Calculations on ZrCoGe in P63/mmc with MACE-MPA-0 (machine-learned potential) yield a lowest optical phonon frequency at Γ (imaginary shown as negative) of -107.7 cm⁻¹.
With SevenNet-0 (machine-learned potential), we obtain for Mg3HgS2Se2 in R3m a lowest optical phonon frequency at Γ (imaginary shown as negative) of 30.60 cm⁻¹.